Y2MoWAs6 in Pm / GGA-PBEsol / alloy formation enthalpy from the P21/m parent compounds YWAs3 and YMoAs3: 0.408 meV per atom